| Formula | Symmetry | System | Theory | Remark | ⁶⁹Ga isotropic hyperfine coupling [MHz] | ⁶⁹Ga anisotropic hyperfine parameter b (A∥ = a + 2b) [MHz] |
|---|---|---|---|---|---|---|
| wurtzite GaN | P63mc | (F_i + F_i) complex, charge -1, spin 1/2, about Cs symmetry, nucleus: Ga with 4 N at 1.96 to 1.97 Å, 1.96 Å from the atom with the most spin | DD-PBE0 on HSE06 geometries | the isotropic part lacks core polarization | -49.2 | 0.80 |